DFT results

Crystal & Space group & Theory & Remark & Result \\
\hline
NaMoN2 & P63/mmc & r2SCAN & the magnetic order is undecided & magnetization M 0.1 μB/atom \\
LuCuI4 & Pc & HSE06 & - & calculated Eg 3.9 eV \\
orthorhombic AlCoMgO4 & #74 & r2SCAN & - & shear modulus of elasticity 96 GPa; E 250 GPa \\
tetragonal BCu4In3S16Si4 & #81 & the study of doping limits (r2SCAN, against HSE06's band edges) & - & Fermi-level limit for hole doping, measured upward from the top of the valence band 1.39 eV; EC − EF at the n-type doping limit 1.64 eV; min(n-type doping limit below CBM, p-type doping limit above VBM) 1.39 eV \\